Calculated properties

Task: estimate the DFT (PBE) result for SnGeSi6 (P-42m) (+2.25% uniaxial strain along [110]).
Answer: lowest optical phonon at the zone centre (negative if imaginary) 84.64 cm⁻¹

Q: What does CHGNet 0.3.0 (machine-learned potential) give for chalcopyrite silver selenogallate (-2.4% (001) biaxial strain)?
A: The lowest optical phonon at the zone centre (negative if imaginary) is 23.76 cm⁻¹.

Task: estimate the DFT (PBE) result for Sn₄SeSTe₂ (P2/m).
Answer: lowest optical phonon at the zone centre (negative if imaginary) -64.45 cm⁻¹

Task: estimate the PET-OMat-S (machine-learned potential) result for Sr₂CoVO₆ (P4/mmm).
Answer: lowest optical phonon at the zone centre (negative if imaginary) -297.2 cm⁻¹

Task: estimate the DFT (PBEsol) result for NaCuRe₂O₈ (I4̄).
Answer: lowest optical phonon at the zone centre (negative if imaginary) -38.29 cm⁻¹

Q: What does DFT (PBE) give for Li₆CdCl₈ (Fm3̄m)?
A: The lowest optical phonon at the zone centre (negative if imaginary) is 76.04 cm⁻¹, the mean electronic relative permittivity is 3.046, the long-wavelength refractive index (mean over directions) is 1.745 and the birefringence (extraordinary less ordinary index) is 0.000.

Task: estimate the AM05 result for NaGa₄ (I4/mmm) ([001] axis strained uniaxially by -0.5%).
Answer: lowest optical phonon at the zone centre (negative if imaginary) 46.38 cm⁻¹

Q: What does SevenNet-l3i5 (machine-learned potential) give for stannous sulfide (Pnma)?
A: The lowest optical phonon at the zone centre (negative if imaginary) is 24.76 cm⁻¹.

Task: estimate the DFT (PBEsol) result for InAlSb2 (P-4m2) (at 4 GPa).
Answer: lowest optical phonon at the zone centre (negative if imaginary) 31.58 cm⁻¹

Q: What does MACE-MPA-0 (machine-learned potential) give for LaHg2 (P6/mmm)?
A: The lowest optical phonon at the zone centre (negative if imaginary) is 44.58 cm⁻¹.

Q: What does DFT (PBEsol) give for RbYS₂ (R3̄m)?
A: The lowest optical phonon at the zone centre (negative if imaginary) is 78.32 cm⁻¹.

Task: estimate the PBE+D3(BJ) result for PdTe2 (P-3m1).
Answer: lowest optical phonon at the zone centre (negative if imaginary) 74.06 cm⁻¹

Q: What does GFN1-xTB (tight binding) give for ordered Sn₀.₃₇₅Si₀.₆₂₅ (Pm)?
A: The lowest optical phonon at the zone centre (negative if imaginary) is 26.06 cm⁻¹.

Task: estimate the PET-OMat-S (machine-learned potential) result for PtCo₃V₂Si₂ (Pm).
Answer: lowest optical phonon at the zone centre (negative if imaginary) 72.33 cm⁻¹

Task: estimate the optB88-vdW result for Mg₂OsH₆ (Fm3̄m) (+2% (111) biaxial strain).
Answer: lowest optical phonon at the zone centre (negative if imaginary) -206.4 cm⁻¹

Task: estimate the rev-vdW-DF2 result for 1T-HfSe2 (P-3m1) (-1.5% biaxial strain in the (0001) plane).
Answer: lowest optical phonon at the zone centre (negative if imaginary) 97.27 cm⁻¹